Computed values

compound  symmetry  case  theory  remark  result
Ta4CoCu3Al4  Amm2  at 10 GPa  PBEsol  -  mean atomic volume 13.4 Å3/atom
CsNaZnS2  No. 15  +3% uniaxial strain along [100]  r2SCAN  -  mean atomic volume 26.5 Å3/atom
Ca2MnO3Br  P4/nmm  -  rVV10  not the ground state  average DOS within approximately ±0.4 eV of the Fermi level 0.170 states/eV per atom; spin polarisation near the Fermi level 93.41 %; Hill shear modulus 33.79 GPa; VRH Young's modulus 84.59 GPa; elastic constant C11 143.6 GPa; elastic constant C12 68.14 GPa
Ag2CdGeS3Te  No. 7  -  r2SCAN  -  mean atomic volume 24.9 Å3/atom
Sr2Au2PAs  No. 187  -  PBEsol  -  lowest optical-branch frequency at the BZ center (negative for an imaginary mode) 56.19 cm^-1
FeNi9Zn2  No. 123  -  PET-OMat-S (machine-learned potential)  -  ΔEf -0.11 eV/atom
CoPt6Pd5  No. 65  -  PBEsol  -  mean atomic volume 14.5 Å3/atom
KAgO2  No. 47  -  HSE06  -  ΔEf -0.57 eV/atom